r2SCAN meta-GGA predicts that LaGdO3 (lanthanum gadolinium oxide) in Pnma, #62 has a shear modulus of 58 GPa and a Young's modulus of 153 GPa.

r2SCAN meta-GGA predicts that Be3Zn2Te5 in C2, #5 has a shear modulus of 34 GPa and a Young's modulus of 86 GPa.

r2SCAN meta-GGA gives Ca2Cd2P2Se in R-3m a shear modulus of 37 GPa and a Young's modulus of 92 GPa.

r2SCAN+rVV10 gives Cu2La4O in I4/mmm, #139 a shear modulus of 23 GPa and a Young's modulus of 63 GPa.

r2SCAN meta-GGA predicts that Cr5Se8 in C2/m, #12 has a shear modulus of 25 GPa and a Young's modulus of 62 GPa.

r2SCAN meta-GGA predicts that Lu3AsSe3 in I4132, #214 has a shear modulus of 40 GPa and a Young's modulus of 97 GPa.

r2SCAN meta-GGA gives Ni4W2Ta3 in R-3m, #166 a shear modulus of 126 GPa and a Young's modulus of 325 GPa.

r2SCAN meta-GGA gives HgCuTi2 in P4/nmm, #129 a shear modulus of 48 GPa and a Young's modulus of 127 GPa.

DFT-LDA gives Pt5La2B2 in P4/mmm, #123 a shear modulus of 55 GPa and a Young's modulus of 144 GPa.

r2SCAN meta-GGA predicts that Pt3Te2 in R32 has a shear modulus of 38 GPa and a Young's modulus of 102 GPa.

r2SCAN meta-GGA predicts that GaMgGeN3 in Cm, #8 has a shear modulus of 96 GPa and a Young's modulus of 243 GPa.

r2SCAN+rVV10 predicts that Y3Ge4Br in Pmmn, #59 has a shear modulus of 49 GPa and a Young's modulus of 118 GPa.

r2SCAN meta-GGA gives BiAl2S4 in P4/nnc a shear modulus of 21 GPa and a Young's modulus of 50 GPa.

r2SCAN+rVV10 predicts that Hf5Sc17CsSe24S12 in P2/m, #10 has a shear modulus of 17 GPa and a Young's modulus of 43 GPa.

r2SCAN meta-GGA predicts that MoAgNaO4 in Imma, #74 has a shear modulus of 22 GPa and a Young's modulus of 59 GPa.

r2SCAN meta-GGA predicts that Ni2La5Si3 in P63/m, #176 has a shear modulus of 22 GPa and a Young's modulus of 60 GPa.

r2SCAN meta-GGA gives ZnIr2Ni5 in P4/mmm, #123 a shear modulus of 94 GPa and a Young's modulus of 248 GPa.

r2SCAN meta-GGA predicts that HfGaO3 in P-31m, #162 has a shear modulus of 50 GPa and a Young's modulus of 131 GPa.

DFT-LDA predicts that TaMo2B2 in P4/mbm has a shear modulus of 186 GPa and a Young's modulus of 467 GPa.

r2SCAN meta-GGA gives ReW7Si4 in P4mm, #99 a shear modulus of 182 GPa and a Young's modulus of 450 GPa.

r2SCAN meta-GGA predicts that CsPt2Ge2 in Fmmm has a shear modulus of 18 GPa and a Young's modulus of 46 GPa.

r2SCAN meta-GGA predicts that Re5WZr3 in Cmcm, #63 has a shear modulus of 72 GPa and a Young's modulus of 197 GPa.

r2SCAN+rVV10 predicts that ZnGaPS in R3m has a shear modulus of 46 GPa and a Young's modulus of 118 GPa.

r2SCAN+rVV10 predicts that FeB-type lanthanum monosilicide has a shear modulus of 42 GPa and a Young's modulus of 106 GPa.